Calculations on the gas-phase reaction AlHCl2 → AlHCl + Cl with CCSD(T)//PBE0-D3(BJ) (remark: not checked against measurements) yield a bond dissociation enthalpy at 298 K of 490.0 kJ/mol.
Calculations on the gas-phase reaction SbH2(iPr) → SbH2 + iPr with ωB97M(2)//PBE0-D3(BJ) yield a bond dissociation enthalpy at 298 K of 220.6 kJ/mol.